The etch step *ReO + *O → ReO2(g) (the Re is an adatom, and takes O from the terrace) on Re(0001) with a terrace O density of 8.6 per nm² (1.05 nm² cell) was studied in transition-state theory on rev-vdW-DF2//r²SCAN+rVV10 (remark: not checked against measurements; the products lie above the transition state), where its log10(k [s⁻¹]) of the activated step at 25 °C equals -1.9, its log10(k [s⁻¹]) of the activated step at 250 °C equals 4.3 and its log10(k [s⁻¹]) of the activated step at 600 °C equals 7.6.

Within transition-state theory on r²SCAN+rVV10, the etch step (*O)2SiF2 + HF(g) + H2O(g) → (*O)SiF3 + *OH + H2O(g) (HF breaking the Si-O back bond, with H2O as the proton's relay) on amorphous SiO₂ slab with an areal density of 4.1 OH per nm² (at a site where one Si atom starts bonded to F at 1.58, F at 1.58, O at 1.59, O at 1.61 Å, 1.45 nm² cell) (remark: this method missed its lab check on barriers; one patch of a glass that a learned potential made; one site of one small amorphous model; the products lie above the transition state; the reference surface relaxed to a lower form; the surface is metastable, as it has a lower form) is found to have a log10 of the unimolecular rate constant in s⁻¹ at 25 °C, adsorbed state to transition state of 1.2, a log10 of the unimolecular rate constant in s⁻¹ at 250 °C, adsorbed state to transition state of 5.4 and a log10 of the unimolecular rate constant in s⁻¹ at 600 °C, adsorbed state to transition state of 7.7.

The reaction BCl2* → BCl* + Cl* (decomposition of an adsorbed fragment; the group's Cl moves to a surface Si atom that is two bonds from its site, and its B atom bonds to a surface Ge atom that is two bonds from its site) at the two atoms of one dimer (Si-BCl2 and Si-Cl) on otherwise clean Si₀.₅Ge₀.₅(001)(2×1) of an unrelaxed epilayer lattice-locked to silicon, −2.0% biaxial strain (2.36 nm² cell) was studied in transition-state theory on HSE06-D3(BJ)//r²SCAN+rVV10 (remark: r2SCAN+rVV10 missed its lab check on barriers; a state with two lone dangling bonds may have a lower, spin-polarized form; one random arrangement of the alloy), where its log10 of the rate coefficient in s⁻¹ for crossing the barrier from the path's starting point at 400 °C equals 6.7, its log10 of the rate coefficient in s⁻¹ for crossing the barrier from the path's starting point at 600 °C equals 8.1, its log10 of the rate coefficient in s⁻¹ for crossing the barrier from the path's starting point at 800 °C equals 8.9 and its log10 of the rate coefficient in s⁻¹ for crossing the barrier from the path's starting point at 1000 °C equals 9.5.

The reaction N-InMe2* + NH3 + NH3 → N-InMe(NH2)* + CH4 + NH3 (co-reactant's ligand exchange; following N-H* + InMe3 → N-InMe2* + CH4; the grafted In is bonded to one N and two NH2 of the surface) on β-Si₃N₄(0001) surface with 6.0 NH₂/nm² and 6.0 NH/nm² (1.50 nm² cell) was studied in transition-state theory on r²SCAN+rVV10 (remark: this method missed its lab check on barriers), where its log10 of the rate coefficient in s⁻¹ for crossing the barrier out of the adsorbed state at 100 °C equals -3.1, its log10 of the rate coefficient in s⁻¹ for crossing the barrier out of the adsorbed state at 200 °C equals 0.3, its log10 of the rate coefficient in s⁻¹ for crossing the barrier out of the adsorbed state at 300 °C equals 2.5 and its log10 of the rate coefficient in s⁻¹ for crossing the barrier out of the adsorbed state at 400 °C equals 4.1.

The etch step *NH + HCl(g) → Cl (on 1 Al) + *NH-H (HCl splitting its H-Cl bond; once the site has reacted with 1 HCl) on uncovered AlN (101̄0) crystal face (0.93 nm² cell) was studied in transition-state theory on HSE06-D3(BJ)//r²SCAN+rVV10 (remark: not checked against measurements), where its common logarithm of the rate coefficient in s⁻¹ for crossing the barrier from the adsorbed state at 25 °C equals 8.8, its common logarithm of the rate coefficient in s⁻¹ for crossing the barrier from the adsorbed state at 250 °C equals 10.2 and its common logarithm of the rate coefficient in s⁻¹ for crossing the barrier from the adsorbed state at 600 °C equals 10.9.

The reaction Al(CH3)3(g) → Al(CH3)2* + CH3* (dissociative adsorption) at two neighbouring atoms of a step's edge (bare C and bare C) on 4H-SiC(0001) with bilayer-height steps and H termination away from the reaction site (2.62 nm² cell) was studied in transition-state theory on HSE06-D3(BJ)//r²SCAN+rVV10 (remark: r2SCAN+rVV10 missed its lab check on barriers; a barrierless path may exist; a lower path may exist; a spin crossing wasn't calculated; its electronic state is in doubt), where its log10 of the rate coefficient in s⁻¹ for crossing the barrier out of the adsorbed state at 1100 °C equals 7.9, its log10 of the rate coefficient in s⁻¹ for crossing the barrier out of the adsorbed state at 1350 °C equals 8.6 and its log10 of the rate coefficient in s⁻¹ for crossing the barrier out of the adsorbed state at 1600 °C equals 9.1.

The ligand transfer F* + Hhfac → hfac* + HF, which hands hfac to a top Zr atom (originally bonded to 6 F) on (100) surface of β-ZrF₄ (1.54 nm² cell) was studied in transition-state theory on ωB97M-V//r²SCAN+rVV10 (remark: r2SCAN+rVV10 missed its lab check on barriers; the products lie above the transition state), where its log10 of the unimolecular rate constant in s⁻¹ at 150 °C, adsorbed state to transition state equals 6.2, its log10 of the unimolecular rate constant in s⁻¹ at 250 °C, adsorbed state to transition state equals 7.5 and its log10 of the unimolecular rate constant in s⁻¹ at 350 °C, adsorbed state to transition state equals 8.3.

The reaction Al (adatom) + In (top layer) → Al (top layer) + In (adatom) (an adatom's exchange into the top layer) on InAs(110) surface without adsorbates (1.57 nm² cell) was studied in transition-state theory on HSE06-D3(BJ)//r²SCAN+rVV10 (remark: not checked against measurements; its electronic state is in doubt), where its common logarithm of the reaction rate constant over the barrier (s⁻¹) at T = 400 °C equals 7.7, its common logarithm of the reaction rate constant over the barrier (s⁻¹) at T = 550 °C equals 8.6 and its common logarithm of the reaction rate constant over the barrier (s⁻¹) at T = 700 °C equals 9.2.

The reaction GaCl3(g) + H* → GaCl2* + HCl(g) (exchange with a surface group; the two bonds swap partners) at a surface Si atom on hydrogen-terminated Si(001)-2×1 surface (2.36 nm² cell) was studied in transition-state theory on ωB97M-V//r²SCAN+rVV10 (remark: not checked against measurements), where its log10 of the rate coefficient in s⁻¹ for crossing the barrier out of the adsorbed state at 800 °C equals 6.4 and its log10 of the rate coefficient in s⁻¹ for crossing the barrier out of the adsorbed state at 1000 °C equals 7.5.

The reaction O-H* + O-HfCl3* → (O)2HfCl2* + HCl (later ligand exchange; following O-H* + HfCl4 → O-HfCl3* + HCl; the grafted Hf is bonded to two O and one OH of the surface) on monoclinic HfO₂(1̄11) with hydroxyl coverages of 2.3 OH/nm² (terminal) and 2.3 OH/nm² (bridging) (1.31 nm² cell) was studied in transition-state theory on HSE06-D3(BJ)//r²SCAN+rVV10 (remark: r2SCAN+rVV10 missed its lab check on barriers; the products lie above the transition state), where its common logarithm of the reaction rate constant over the barrier (s⁻¹) at T = 100 °C equals -7.0, its common logarithm of the reaction rate constant over the barrier (s⁻¹) at T = 200 °C equals -2.6, its common logarithm of the reaction rate constant over the barrier (s⁻¹) at T = 300 °C equals 0.2 and its common logarithm of the reaction rate constant over the barrier (s⁻¹) at T = 400 °C equals 2.2.

Within transition-state theory on RPBE//r²SCAN+rVV10, the reaction H* + H* → H2(g) (recombinative desorption) at two neighbouring top atoms (Ga-H and Ga-H) on H-covered GaN(0001), with one In atom in the nearest like top site that isn't bonded to the site (H on three top atoms in four, 1.05 nm² cell) (remark: r2SCAN+rVV10 missed its lab check on barriers) is found to have a common logarithm of the reaction rate constant over the barrier (s⁻¹) at T = 700 °C of 2.5, a common logarithm of the reaction rate constant over the barrier (s⁻¹) at T = 900 °C of 4.6 and a common logarithm of the reaction rate constant over the barrier (s⁻¹) at T = 1100 °C of 6.1.

Within transition-state theory on rev-vdW-DF2//r²SCAN+rVV10, the reaction AsH2C(CH3)3(g) → AsHC(CH3)3* + H* (dissociative adsorption) at the two atoms of one dimer (bare Ge and bare Ge) on clean Ge(001)-2×1 (2.56 nm² cell) (remark: r2SCAN+rVV10 missed its lab check on barriers) is found to have a log10 of the rate coefficient in s⁻¹ for crossing the barrier out of the adsorbed state at 300 °C of 7.1, a log10 of the rate coefficient in s⁻¹ for crossing the barrier out of the adsorbed state at 400 °C of 7.9 and a log10 of the rate coefficient in s⁻¹ for crossing the barrier out of the adsorbed state at 500 °C of 8.5.

Within transition-state theory on r²SCAN+rVV10, the etch step *RuF3 + *F → RuF4(g) (the Ru is an adatom, and takes F from the terrace) on Ru(0001) with a terrace F density of 4.0 per nm² (1.01 nm² cell) (remark: not checked against measurements; a higher saddle may lie on the way; a structure isn't fully relaxed; the products lie above the transition state) is found to have a log10(k [s⁻¹]) of the activated step at 25 °C of 1.8, a log10(k [s⁻¹]) of the activated step at 250 °C of 6.4 and a log10(k [s⁻¹]) of the activated step at 600 °C of 8.9.

Within transition-state theory on r²SCAN+rVV10, the reaction NH2* + H* → NH3(g) (recombinative desorption) at two neighbouring top atoms (Ga-NH2 and Ga-H) on otherwise H-covered Al0.25Ga0.75N(0001) (H on three top atoms in four, 1.04 nm² cell) (remark: this method missed its lab check on barriers; one random arrangement of the alloy; the products lie above the transition state; the surface rearranged as it relaxed) is found to have a common logarithm of the reaction rate constant over the barrier (s⁻¹) at T = 700 °C of 5.8, a common logarithm of the reaction rate constant over the barrier (s⁻¹) at T = 900 °C of 7.1 and a common logarithm of the reaction rate constant over the barrier (s⁻¹) at T = 1100 °C of 8.1.

The etch step *WOCl + *Cl → WOCl2(g) (the W is an adatom, and takes Cl from the terrace) on W(110) with a terrace Cl density of 5.3 per nm² (1.13 nm² cell) was studied in transition-state theory on r²SCAN+rVV10 (remark: not checked against measurements; the products lie above the transition state), where its log10(k [s⁻¹]) of the activated step at 25 °C equals -3.4, its log10(k [s⁻¹]) of the activated step at 250 °C equals 3.8 and its log10(k [s⁻¹]) of the activated step at 600 °C equals 7.5.

The reaction H* + H* → H2(g) (recombinative desorption) at the two atoms of one dimer (Si-H and Si-H) on otherwise clean Si(001)-2×1 with one Sb atom in the nearest top site of the same kind that isn't bonded to the site (2.36 nm² cell) was studied in transition-state theory on HSE06-D3(BJ)//r²SCAN+rVV10 (remark: r2SCAN+rVV10 missed its lab check on barriers), where its common logarithm of the reaction rate constant over the barrier (s⁻¹) at T = 400 °C equals -5.1, its common logarithm of the reaction rate constant over the barrier (s⁻¹) at T = 600 °C equals -0.8, its common logarithm of the reaction rate constant over the barrier (s⁻¹) at T = 800 °C equals 1.9 and its common logarithm of the reaction rate constant over the barrier (s⁻¹) at T = 1000 °C equals 3.7.

Within transition-state theory on r²SCAN+rVV10, the etch step *AlF3 + *O + HF(g) + H2O(g) → *AlF3-F + *O-H + H2O(g) (HF splitting its H-F bond over AlF3 and O, with H2O as the proton's relay) on fluorinated α-Al2O3(0001), with 15.3 bridging F per nm² (1.37 nm² cell) (remark: not checked against measurements; a lower path may exist; a surface atom is also pulled from its site) is found to have a common logarithm of the rate coefficient in s⁻¹ for crossing the barrier from the adsorbed state at 25 °C of -41.2, a common logarithm of the rate coefficient in s⁻¹ for crossing the barrier from the adsorbed state at 250 °C of -19.1 and a common logarithm of the rate coefficient in s⁻¹ for crossing the barrier from the adsorbed state at 600 °C of -7.5.

Within transition-state theory on r²SCAN+rVV10, the reaction Mo(CO)6 → Mo(CO)5* + CO* (dissociative adsorption) on uncovered Pt(111) surface (1.07 nm² cell) (remark: this method missed its lab check on barriers; its electronic state is in doubt) is found to have a log10 of the rate coefficient in s⁻¹ for crossing the barrier out of the adsorbed state at 100 °C of 11.9.

The reaction OMe* + H* → MeOH (ligand's removal by adsorbed hydrogen; following MeOH → OMe* + H*) on uncovered Rh(111) surface (0.99 nm² cell) was studied in transition-state theory on r²SCAN+rVV10 (remark: not checked against measurements; r2SCAN+rVV10's magnetism here may be an artefact), where its common logarithm of the reaction rate constant over the barrier (s⁻¹) at T = 100 °C equals -0.4, its common logarithm of the reaction rate constant over the barrier (s⁻¹) at T = 200 °C equals 2.5, its common logarithm of the reaction rate constant over the barrier (s⁻¹) at T = 300 °C equals 4.4 and its common logarithm of the reaction rate constant over the barrier (s⁻¹) at T = 400 °C equals 5.8.

The reaction Mg (adatom) + Ga (top layer) → Mg (top layer) + Ga (adatom) (an adatom's exchange into the top layer) on GaN(112̄0) surface without adsorbates (1.14 nm² cell) was studied in transition-state theory on HSE06-D3(BJ)//r²SCAN+rVV10 (remark: not checked against measurements), where its common logarithm of the reaction rate constant over the barrier (s⁻¹) at T = 700 °C equals 9.2, its common logarithm of the reaction rate constant over the barrier (s⁻¹) at T = 900 °C equals 9.8 and its common logarithm of the reaction rate constant over the barrier (s⁻¹) at T = 1100 °C equals 10.2.